r²SCAN predicts that the (11-2) surface of La2CoScO6 [P21/c] (no spin) (remark: perhaps lowered by a distortion) has a surface energy of 1.34 J m-2.

LDA predicts that the La<sub>6</sub>Rh<sub>5</sub> (0001) surface [P-31m, trigonal] has a surface energy of 1.05 J m-2.

r²SCAN predicts that the ThZr<sub>5</sub>C<sub>5</sub>N (001) surface [P2<sub>1</sub>/m, monoclinic] has a surface energy of 0.74 J m-2.

r²SCAN+rVV10 predicts that the Tl<sub>5</sub>Te<sub>3</sub> (001) surface [I4/mcm, tetragonal] (same orientation, cut at a different position) has a surface energy of 0.37 J m-2.

r²SCAN predicts that the NaGdAg<sub>3</sub>Ir<sub>3</sub>(SO<sub>4</sub>)<sub>8</sub> (100) surface [C2, monoclinic] has a surface energy of 0.43 J m-2.

r²SCAN gives the Sc<sub>3</sub>HfN (01-13) surface [P3m1, trigonal] a surface energy of 1.48 J m-2.

r²SCAN predicts that the (100) surface of SrGeO3 [Pm-3m] (remark: may be polar) has a surface energy of 1.28 J m-2.

r²SCAN gives the (100) surface of spinel CdAl2O4 [Fd-3m] (remark: may be polar) a surface energy of 1.84 J m-2.

r²SCAN gives the LiMg<sub>4</sub>RhF<sub>12</sub> (001) surface [Cmm2, orthorhombic] (remark: may be polar) a surface energy of 0.94 J m-2.

r²SCAN predicts that the (20-23) surface of HfTi4N5 [P63/mmc] has a surface energy of 2.43 J m-2.

r²SCAN+rVV10 gives the CsTaSb<sub>2</sub> (101) surface [I-42d, tetragonal] (remark: may be polar) a surface energy of 0.36 J m-2.

r²SCAN gives the Gd<sub>5</sub>Rh<sub>11</sub> (110) surface [F-43m, cubic] a surface energy of 1.85 J m-2.

r²SCAN+rVV10 predicts that the (101) surface of Bi23MoAs8Te24 [P1] (remark: may be polar) has a surface energy of 0.40 J m-2.

r²SCAN gives the (1-10) surface of La5Al3Ge3O18 [P-1] a surface energy of 1.36 J m-2.

r²SCAN+rVV10 gives the LiLa<sub>3</sub>SnTe<sub>3</sub> (110) surface [Pm-3m, cubic] a surface energy of 0.78 J m-2.

r²SCAN+rVV10 gives the GeSi (20-21) surface [P-6m2, hexagonal] (remark: may be polar) a surface energy of 1.39 J m-2.